First-principles data

O-site vacancy in an amorphous InGaZnO4 model cooled at 3 K/ps, mean over samples, Fermi level at the conduction band minimum, against ½O2 / HSE06 (remark: a learned potential made the glass; not checked against measurements) / formation energy at the most stable site (charge +2): 2.17 eV / formation energy at the most stable site (charge 0): 2.60 eV